DFT results

When Ba1 O6 Sr1 Ti2 [Fm-3m] is calculated with DFT-PBE, the formation energy is -3.14 eV/atom.

We ran TPSS on Co1 S4 V1 [Cmmm] (remark: doubtful: it includes the strain energy of another functional's geometry) and found that its formation energy is -0.40 eV/atom.

We ran DFT-r2SCAN on Lu3 Pb1 S4 [Pm-3m] and found that its formation energy is -1.59 eV/atom.

When NiAgCu2 [R-3m] is calculated with DFT-PBE (remark: doubtful: it includes the strain energy of another functional's geometry), the formation energy is 0.15 eV/atom.